First-principles data

PBEsol gives a two-dimensional (2D) nanosheet of Ga2SeTe2 a mean distance to the nearest neighbour of 2.714 Å, a height between the outermost atoms of 6.471 Å, a lattice constant a of 3.814 Å and a mean distance from the Ga site to its 6 nearest neighbours of 2.733 Å.